First-principles data

At the LAK ΔSCF on r2SCAN geometries level, an O atom (neighbours In at 2.04 Å (which has 5 O), In at 2.06 Å (4 O), In at 2.14 Å (4 O); 2.99 Å from the defect) at interstitial H (charge -1; as H on metal; nearest metals In at 1.7 Å, In at 3.0 Å, Ga at 3.2 Å, In at 3.3 Å and Zn at 3.6 Å) in amorphous InGaZnO4 of low density (4.75 g/cm³) (remark: not checked against measurements; a learned potential made the glass; usually not the lowest form at this charge; without the cell's charged background, about 0.2 eV higher per unit of positive charge) shows a core-electron binding energy shift ΔCEBE of O 1s from the O mean in the defect-free film of -0.61 eV.
At the LAK ΔSCF on r2SCAN geometries level, an O atom (of a hydroxyl; neighbours In at 2.18 Å (which has 6 O), In at 2.35 Å (6 O), In at 2.36 Å (6 O); H at 0.974 Å; 0.97 Å from the defect) at interstitial H (charge +1; as a hydroxyl; nearest metals In at 2.7 Å, In at 2.8 Å, In at 2.9 Å, In at 2.9 Å and In at 3.0 Å) in amorphous In-Ga-Zn oxide (In:Ga:Zn = 2:3:1) (remark: a learned potential made the glass; without the cell's charged background, about 0.2 eV higher per unit of positive charge) shows a core-electron binding energy shift ΔCEBE of O 1s from the O mean in the defect-free film of 1.64 eV.
According to HSE06 ΔSCF on r2SCAN geometries, an O atom (of a hydroxyl; neighbours Zn at 2.10 Å (which has 5 O), In at 2.30 Å (5 O), In at 2.47 Å (6 O), In at 2.58 Å (6 O); H at 0.975 Å; 0.97 Å from the defect) at interstitial H (charge -1; as a hydroxyl; nearest metals Zn at 2.3 Å, Ga at 2.5 Å, In at 2.7 Å, In at 2.7 Å and In at 2.7 Å) in a-InGaZnO (In:Ga:Zn = 3:2:1) (remark: a learned potential made the glass; it may ionize in a larger cell; metals trap two of the electrons, and in HSE06 such forms are almost never as stable as charge +1; includes a lasting rearrangement of the glass; without the cell's charged background, about 0.2 eV higher per unit of positive charge) has a core-electron binding energy shift ΔCEBE of O 1s from the O mean in the defect-free film of 0.35 eV.
According to PBEsol ΔSCF on HSE06 geometries, an O atom (bonded to 1 Si at 1.65 Å and 2 Hf at 2.07 to 2.27 Å; 0.1 Å into the amorphous SiO2 from the interface) in a stack of amorphous SiO<sub>2</sub> with an amorphous Hf<sub>0.5</sub>Zr<sub>0.5</sub>O<sub>2</sub> overlayer (remark: atoms' shifts narrowly missed their lab check; one small model of the interface; includes this model's interface dipole) has an O 1s BE shift (reference: mean peak position inside the amorphous Hf<sub>0.5</sub>Zr<sub>0.5</sub>O<sub>2</sub> film) of 0.98 eV, an initial-state O 1s core-level shift with respect to the average line position inside the a-Hf<sub>0.5</sub>Zr<sub>0.5</sub>O<sub>2</sub> of 0.20 eV and a ΔBE(O 1s) from final-state screening (vs. a-Hf<sub>0.5</sub>Zr<sub>0.5</sub>O<sub>2</sub> interior average) of 0.78 eV.